Calculated properties

r²SCAN run on Ta2C (space group P-3m1), H trapped at a vacancy of Ta (remark: not checked against measurements) finished: log10 of the vacancies per host atom needed to trap half of the H (100 °C) = -12.6, log10 of the vacancies per host atom needed to trap half of the H (400 °C) = -7.0, log10 of the vacancies per host atom needed to trap half of the H (800 °C) = -4.4
RPBE on rescaled r2SCAN geometries run on RhAl (space group Pm-3m), H trapped at a vacancy of Rh (remark: not checked against measurements) finished: log10 of the vacancies per host atom needed to trap half of the H (100 °C) = -10.4, log10 of the vacancies per host atom needed to trap half of the H (400 °C) = -5.8, log10 of the vacancies per host atom needed to trap half of the H (800 °C) = -3.7